Computed values

r²SCAN gives an In atom (neighbours O at 2.02, 2.03, 2.05, 2.21 and 2.44 Å; nearest metal Ga at 3.14 Å; 4.86 Å from the defect) at an O vacancy (charge +1; the missing O was bonded to 2 In and 2 Ga; nearest metals Ga at 1.9 Å, In at 2.1 Å, Ga at 2.5 Å, In at 2.6 Å and Ga at 3.4 Å) in underdense amorphous InGaZnO4 of density 5.53 g/cm³ (remark: not checked against measurements; a learned potential made the glass; this method's Ga and In couplings were 30 to 70% too small in two measured radicals; the isotropic part lacks core polarization; this form is never the stable one in HSE06) an isotropic hyperfine parameter a for In-115 of 137 MHz, a ¹¹⁵In A-tensor principal value (smallest by absolute value) of 134 MHz, a ¹¹⁵In HFCC (intermediate-magnitude principal component) of 134 MHz and a principal value of A(¹¹⁵In) with the largest magnitude of 143 MHz. ωB97M-V//r2SCAN+rVV10 predicts that GaF3 on α-cristobalite SiO2(101) with 4.9 single silanols per nm² (undissociated, 0.61 molecules/nm²) (remark: the same calculation in r2SCAN+rVV10 missed its lab check) has an adsorption energy, negative when adsorption is favourable of -1.64 eV.